HSE gives interstitial Ti in 3C-SiC (space group F-43m) a r_min(Ti–C), charge state q = +4 of 1.91 Å, a r_min(Ti–C), charge state q = +3 of 1.91 Å, a r_min(Ti–C), charge state q = +2 of 1.90 Å, a r_min(Ti–C), charge state q = +1 of 1.89 Å and a r_min(Ti–C), charge state q = 0 of 1.88 Å.